Computed values

HSE06 hybrid DFT run on BaAsSe2F (P-1) finished: computed least direct gap = 2.30 eV, computed band gap with spin-orbit coupling = 2.10 eV
r2SCAN meta-GGA run on Zr₄GaC₂S (No. 187) finished: mean Bader basin volume (Zr) = 13.4 Å³, mean Bader basin volume (Ga) = 25.6 Å³, mean Bader basin volume (C) = 14.9 Å³, mean Bader basin volume (S) = 21.0 Å³
r2SCAN meta-GGA run on LaPdCuGa₂ (No. 119) finished: states at the Fermi level per eV per atom of its element (La 5d) = 1.49, states at the Fermi level per eV per atom of its element (La 4f) = 0.093, states at the Fermi level per eV per atom of its element (Pd 4d) = 0.41, states at the Fermi level per eV per atom of its element (Cu 3d) = 0.20, states at the Fermi level per eV per atom of its element (Ga 4s) = 0.069, states at the Fermi level per eV per atom of its element (Ga 4p) = 0.86
r2SCAN meta-GGA run on MgCu₄Ge (No. 216) finished: colour CIELAB (L*) = 85, colour CIELAB (a*) = 4, colour CIELAB (b*) = 3, colour CIELAB (C*) = 5
r2SCAN + SOC run on YTOS (No. 139) finished: valence split off energy = 0.12 eV, valence spin splitting = 0.00 meV, valence spin splitting coefficient α = 0.00 eV Å, conduction spin splitting = 0.00 meV, conduction spin splitting coefficient α = 0.00 eV Å
r2SCAN meta-GGA run on Y₄Co₃Ge₈ (No. 25) finished: states at the Fermi level = 0.48 per eV per atom
r2SCAN+U run on NbVO₄ (No. 109) finished: mean Bader basin volume (Nb) = 8.9 Å³, mean Bader basin volume (V) = 7.9 Å³, mean Bader basin volume (O) = 12.4 Å³
r2SCAN+rVV10 run on CsYTiS₄ (No. 11) finished: hole mass (along b) = 0.55 m_e, hole mass (at 7° from a) = 4.5 m_e, hole mass (at 7° from the normal to the ab plane) = 23 m_e
r2SCAN meta-GGA run on K2Zr(OH)6 (R-3) finished: nearest neighbours (O–H) = 0.98 Å, nearest neighbours (Zr–O) = 2.11 Å, nearest neighbours (K–O) = 2.78 Å
r2SCAN meta-GGA run on ZnC2O4 (P21/c) finished: hole mass (at 2° from a) = 0.73 m_e, hole mass (along b) = 3.3 m_e, hole mass (at 2° from the normal to the ab plane) = 3.5 m_e
HSE06 hybrid DFT run on SrCeBr6 (C2/c) finished: computed band gap = 2.6 eV
r2SCAN meta-GGA run on La₂Ta₃Si₄ (No. 14) finished: mean interband ε2 from 800 to 2500 nm = 33